Compound  System  Method  Closest bonding distance of adsorbate C to surface W [Å]
RuCpEt(CO)2 adsorbed on W(110), with half a layer of O in threefold hollows (2×1)  coverage 0.88 per nm², intact  rev-vdW-DF2  2.27